When the gas-phase silylation reaction ZrF₄ + SiHCl₃ → Zr(SiCl₃)F₃ + HF is calculated with ωB97X-D3(BJ) (remark: an atom bridges the metal and another atom in the product), the d(Zr–Si) of the new bond in the first product is 2.68 Å, the Mayer bond order of the new Zr-Si bond in the first product is 0.73 and the q_Hirshfeld(Zr) in product 1 is 0.80 e.